Simulation summary

Compound, Space group, Functional, Specific surface energy [J/m^2], WF [eV]
Ag₂Mg₄Sr, P4₂/mnm, "r²SCAN+rVV10, for its lowest face", 0.88, 3.59
RuMnCaGe₂, I4̄m2, "r²SCAN, for its lowest face", 1.17, 2.20
diniobium carbide, P3̄m1, "r²SCAN+rVV10, for its lowest face", 2.75, 4.42
Sc₅S₇, C2/m, "r²SCAN+rVV10, for its lowest face", 0.71, 3.96